Compound & Symmetry & Theory & Result \\
\hline
Bi4SeS2 & R-3m & r2SCAN+rVV10 & C11 81.1 GPa; C12 34.7 GPa; C13 28.8 GPa; C33 36.0 GPa; C44 24.3 GPa; C14 13.9 GPa \\
Sr4VMoO8 & C2/m & HSE & theoretical minimum direct band gap 1.80 eV \\
MnAl2Te4 & Fd-3m & r2SCAN+rVV10 & splitting between the top valence band and the next same-spin band 0.42 eV \\
C16H6O10Ti2 & I4122 & r2SCAN+rVV10 & B/G 3.03; longitudinal sound velocity 7.20 km/s; transverse elastic wave velocity vt 3.45 km/s; average speed of sound 3.87 km/s; Debye characteristic temperature 425 K; κL,min 1.1 W/(m·K) \\
Cu3AuZn2 & C2/c & r²SCAN & absorption cross section per unit volume of a small sphere in water from 400 to 700 nm 25 μm²/μm³; absorption cross section per unit volume of a small sphere in water from 700 to 1350 nm 1.6 μm²/μm³ \\
Sr2Mg3Cu2 & C2/m & r²SCAN & imaginary dielectric function ε2 (interband only) at 0.5 eV 76; imaginary dielectric function ε2 (interband only) at 0.75 eV 64; imaginary dielectric function ε2 (interband only) at 1 eV 33; imaginary dielectric function ε2 (interband only) at 1.25 eV 20; imaginary dielectric function ε2 (interband only) at 1.5 eV 15; imaginary dielectric function ε2 (interband only) at 2 eV 11 \\
BaSnTe2 & P4/mmm & r2SCAN + spin-orbit coupling & spin splitting of the valence band 0.00 meV; k-linear spin-splitting coefficient of the valence band 0.00 eV Å; conduction-band split-off energy 0.43 eV; CB spin splitting 0.00 meV; CB spin-splitting coefficient α 0.00 eV Å \\
Ti8VSn2 & Immm & r²SCAN & nearest-neighbour bond length d(Ti–V) 2.42 Å; smallest titanium–titanium separation d_min 2.75 Å; nearest-neighbour bond length d(Ti–Sn) 2.88 Å \\